formula; system; theory; remark; result
single O2 molecule on suspended graphene with one H-terminated nanopore (one six-atom ring missing, one H on each of 6 rim atoms); in its physisorption well; RPBE-D3(0) on r2SCAN+rVV10 geometries; -; total magnetic moment μ_tot (spin contribution) 1.99 μ_B
C substituting for O together with added H near the amorphous SiO2/amorphous InGaZnO4 interface (structural model 2); 1.9 Å into the amorphous InGaZnO4 from interface 1; HSE06; "one site in one model; the passivant doesn't stay bonded at the defect; its depth differs with its charge"; net spin magnetic moment in charge state +5 0.00 μ_B
an N dangling bond (backed by three Ga) with Se in place of the N near the interface of Si3N4 on the polar faces of Al0.25Ga0.75N; 1.0 Å into the Al0.25Ga0.75N from interface 2, the N face, (000-1), of Al0.25Ga0.75N against Si3N4; HSE06; one site in one model; "net spin magnetic moment in charge state 0 0.00 μ_B; d(Se–Ga), shortest bond of the Se atom, q = 0 2.299 Å; intrinsic atomic orbital charge, Se atom, q = 0 -0.02 e"
H interstitial near the interfaces of ZrO2 on SiO2 on Si(001); 1.4 Å into the amorphous ZrO2 from interface 3, the second interface of SiO2 with ZrO2, bonded to 1 O at charge +1, bonded to 2 Zr at charge -1; HSE06; "one site in one model; the H stays a proton, with its electrons on the stack's own atoms"; "net spin magnetic moment in charge state 0 1 μ_B; d(H–O), shortest bond of the H atom, q = 0 0.973 Å; intrinsic atomic orbital charge, H atom, q = 0 0.38 e; highest Hirshfeld atomic spin density, on Zr, q = 0 0.56 μ_B"
O vacancy with added NH near the interface of SiO2 on the polar faces of GaN; 0.7 Å into the amorphous SiO2 from interface 1, the Ga face, (0001), of GaN against SiO2; HSE06; one site in one model; net spin magnetic moment in charge state +2 0.00 μ_B
interstitial H near the interface of nitrided SiO2 on Si0.75Ge0.25(110) strained to Si; 0.5 Å into the amorphous SiO2 from interface 1, bonded to 1 N at charge +1, bonded to 1 Si at charge -1; HSE06; "one site in one model; the H stays a proton, with its electrons on the stack's own atoms"; "net spin magnetic moment in charge state 0 1 μ_B; d(H–N), shortest bond of the H atom, q = 0 1.012 Å; intrinsic atomic orbital charge, H atom, q = 0 0.31 e; highest Hirshfeld atomic spin density, on Si, q = 0 0.40 μ_B"
H-containing P_Si complex near the SiO2/Si(001) interface (model no. 3); 3.4 Å into the Si from interface 1; HSE06; one site in one model; net spin magnetic moment in charge state +2 0.00 μ_B
an O vacancy with added N near the interface of monoclinic HfO2(001) on amorphous SiO2; 0.5 Å into the monoclinic HfO2 from interface 2; HSE06; one site in one model; "net spin magnetic moment in charge state +1 0.00 μ_B; d(N–Si), shortest bond of the N atom, q = +1 1.661 Å; intrinsic atomic orbital charge, N atom, q = +1 -1.04 e"